First-principles data

formula	symmetry	case	theory	remark	result
wurtzite-type GaN with beryllium substituted on 25% and silicon on 25% of the cation sites	-	σ = 0, single SQS configuration, Ga24Be12Si12N48	DFT-LDA	not checked against measurements	piezoelectrically stiffened longitudinal sound velocity along the c axis 9.35 km/s
monoclinic (P21/c) ZrO2 with Al on 6.25% of the cation sites and compensating vacancies on 1.56% of the O sites	-	clamped to the polar phase's (001) plane at -3% biaxial strain, in its own lowest orientation, one quasi-random Zr30Al2O63 cell	r²SCAN	not checked against measurements	shortest lattice parameter of the pseudocubic cell 4.903 Å; length of the middle pseudocubic axis 5.118 Å; largest of the three pseudocubic cell lengths 5.439 Å
SiCl2/PtSi(011), Si-terminated, axes b < a < c	-	-	RPBE//rev-vdW-DF2	the same calculation in rev-vdW-DF2 missed its lab check on binding energies	adsorption Gibbs free energy ΔG_ads(T, p) at T = 200 °C and p = 10 Pa, harmonic approximation -0.07 eV; adsorption Gibbs free energy ΔG_ads(T, p) at T = 300 °C and p = 10 Pa, harmonic approximation 0.19 eV; adsorption Gibbs free energy ΔG_ads(T, p) at T = 400 °C and p = 10 Pa, harmonic approximation 0.45 eV
the reaction CH3C(CH)C(CH2)CH3* + O* → CH3C(C)C(CH2)CH3* + OH* on Ru(0001)	-	-	harmonic transition-state theory on optB88-vdW//rev-vdW-DF2	the same calculation in rev-vdW-DF2 missed its lab check on barriers	log10(kf/s⁻¹) at 200 °C, per site at unit coverages -1.4; log10(kf/s⁻¹) at 300 °C, per site at unit coverages 1.2; log10(kf/s⁻¹) at 400 °C, per site at unit coverages 3.1; log10 kb (s⁻¹ per site, unit coverages) at 300 °C 4.2
Nb_6 cluster on monolayer WSe2	-	not reacted with the substrate	GGA-PBEsol	the same calculation in r2SCAN+rVV10 missed its lab check	energy of the heaped or upright form less the flat-lying form -2.40 eV
aluminum (Al)	Fm-3m	substitutional P impurity	RPBE	not checked against measurements	formation energy relative to the most stable P site 0.00 eV
acetic acid adsorbed on Si(100)-(2×1), with one NH2 and one H on each dimer, and every NH2 on the same side of the row	-	coverage 0.85 per nm², reacted: 1 of its O on 1 Si, 1 of its C on 1 Si, inserted into a surface bond, and in the surface 1 Si-Si bond opened	rev-vdW-DF2//r2SCAN+rVV10	not checked against measurements; other products may be lower	adsorption energy of the reacted state relative to the gas-phase molecule (negative if exothermic) -0.84 eV
bond scission of adsorbed CF4 that gives CF3* and F* on rhodium (211)	-	-	rev-vdW-DF2	this method missed its lab check	intrinsic activation energy of the surface step, from the adsorbed reactant 1.57 eV; TS energy vs. gas-phase reactant 1.40 eV
aluminum nitride (AlN)	P6_3mc	decohesion at a (10-10) layer of interstitial helium atoms, wurtzite-type, 1 He per 4 planar primitive cells (1.62 at./nm²), electrically neutral cell, fracture through the 1.79 Å gap between atomic planes, Al and N in the outermost layer of each face	PBEsol on rescaled r2SCAN geometries	not checked against measurements	change in unrelaxed cleavage energy per He atom with respect to the pristine crystal -0.73 eV; ideal cleavage strength (rigid separation, estimated at the opening where the r2SCAN stress peaks) 40.7 GPa; relative change in peak traction compared with the pure crystal, estimated at the r2SCAN peak opening -3.2 %
hydroxylated monoclinic ZrO2(-111), with 4.5 bridging OH per nm², after replacing 3.0 OH per nm² by Cl	-	reaction OH(surface) + 1/2 Cl2(g) → Cl(surface) + 1/2 O2(g) + 1/2 H2(g), 1.33 nm² cell	RPBE//r2SCAN+rVV10	not checked against measurements	mean reaction energy between zero coverage and this coverage 1.07 eV
(001) facet of monoclinic HfO2 hydroxylated to 7.6 bridging OH sites per nm²	-	band of the bend of OH bonded to three Hf (mixed with the bend of OH bonded to two Hf; the higher in wavenumber of 2 such; one mode per cell) at the reacting site after the step O-H* + HfCl4 → O-HfCl3* + HCl, lateral cell size 1.1 nm²	GGA-PBEsol	such values missed their lab check in r2SCAN+rVV10; the product may have lower forms	harm. freq. 771 cm-1
wurtzite Al0.67Sc0.33N with Ca on 2.08% of the cation sites and Hf on 2.08% of the cation sites	-	stress-free, one quasi-random Al30Sc16HfCaN48 cell, uniform polarization reversal through the layered hexagonal structure	HSE06 on r2SCAN+rVV10 geometries	-	theoretical Eg (at the transition state) 2.89 eV